According to PET-OMat-S (machine-learned potential), Y2Au2Pb (P42/mnm) has a bulk modulus of 69 GPa.